According to rSCAN, tetragonal AuCo2Hf (P4/mmm) has a magnetic moment of 0.23 Bohr magnetons per atom.